Calculated properties

[r²SCAN] Mg4NiO5 (space group I4/m): calculated least direct gap = 3.32 eV
[r²SCAN] Co2NiGa4 (space group I4/mmm): largest atomic moment = 0.78 μB, magnetisation = 0.00 T, size of the spin polarisation at Fermi level = 0.00 %, lead of parallel spins over the best other order = -15 meV per magnetic atom
[r²SCAN] BaVAg6 (space group Pm): calculated band gap = 0.00 eV
[r²SCAN] Nb8V3N12 (space group R-3m): bulk modulus = 285 GPa
[r²SCAN] Mn4Be (space group Pm-3m): volume = 14.6 Å³/atom
[r²SCAN] LiTa3N4 (space group Pnnm), (011) slab: work function = 3.73 eV
[r²SCAN+rVV10] Cd2AsSe4F (space group P21/m): calculated band gap = 0.70 eV
[r²SCAN] MnGa2Si3 (space group Pbcn): energy of formation = 0.02 eV/atom
[r²SCAN+rVV10] La2FeTe4 (space group I4/mmm): volume = 28.9 Å³/atom
[r²SCAN+rVV10] Li2CdSnTe4 (space group Pmn2_1), (010) slab: ionization energy = 5.50 eV
[derived from r²SCAN and from the RPA on formation and cohesion (on r²SCAN's orbitals)] CaRhGa2 (space group Cmcm): disagreement between the RPA's formation energy and the functional's = 0.07 eV per atom
[r²SCAN] CrOsO4 (space group P21212): net moment = 0.00 μB/atom
[r²SCAN] B2AsP (space group I-42d): energy of formation = -0.29 eV/atom
[r²SCAN] LaTiVO6 (space group P4mm): energy of formation = -3.14 eV/atom
[r²SCAN+U] FeV(BO3)2 (space group R32): volume = 9.0 Å³/atom
[r²SCAN] CoNb2N3 (space group P-62m), dilute solid solution of lithium: heat of solution of Li on Co's site = -0.99 eV, heat of solution of Li on Co's site at saturation = 1.17 eV, change of volume by one atom of Li on Co's site = 0.2 Å³
[r²SCAN+rVV10] Sc2SnO5 (space group Cmcm): energy of formation = -3.13 eV/atom
[r²SCAN] Ir2FeAl (space group P4/mmm): energy of formation = -0.60 eV/atom
[r²SCAN+rVV10] SnMo3SiN5 (space group P-1): energy of formation = -0.74 eV/atom
[r²SCAN] palladium ditelluride (PdTe2) (space group R-3m): centre of the filled Pd d states = -3.96 eV
[r²SCAN] NiAlO2 (space group C2/m): largest atomic moment = 0.85 μB, magnetisation = 0.00 T, lead of parallel spins over the best other order = -18 meV per magnetic atom
[r²SCAN+U] LaV3O6 (space group Cmcm): density = 5.00 g/cm³, energy above competing phases = 57 meV/atom
[r²SCAN+rVV10] Sc3TiMnP5 (space group R3m): volume = 17.1 Å³/atom
[HSE] Na11BiSn4O16 (space group P2): calculated least direct gap = 1.80 eV, calculated band gap with spin-orbit coupling = 1.73 eV
[derived from the RPA on the spins' coupling (on r²SCAN+U's orbitals)] LaMoO3 (space group Pnma): lead of the best antiparallel order over parallel spins by the RPA = 134 meV per magnetic atom
[DFT-LDA] V2NiIn5 (space group P4/mbm): largest atomic moment = 1.62 μB, magnetisation = 0.00 T, size of the spin polarisation at Fermi level = 0.00 %, lead of parallel spins over the best other order = -76 meV per magnetic atom
[r²SCAN+rVV10] Pd4S5 (space group C2/m): volume = 18.6 Å³/atom
[PBEsol+DMFT at 600 K with a fixed double counting] TiMn2 (space group P63/mmc), double counting: fixed, bands: pbesol, kelvin: 600: magnetic ions' share of the states at the poorer edge of the gap by DMFT, taken as 0 if there is no gap or a wide band sets it = 0.00 %, mean lasting moment of the Mn atoms by DMFT = 0.90 μB
[r²SCAN] NiAl2GeO6 (space group R3), (01-15) slab (remark: may be polar): surface energy = 1.95 J/m2
[r²SCAN+rVV10] GaAsO3 (space group R-3): energy of formation = -1.70 eV/atom
[r²SCAN] Y3N (space group I4/mmm): net moment = 0.00 μB/atom
[r²SCAN] CuRuO3 (space group P2/m): density = 6.61 g/cm³, energy above competing phases = 35 meV/atom, cohesive energy = 4.73 eV/atom, states at Fermi level = 0.24 per eV per atom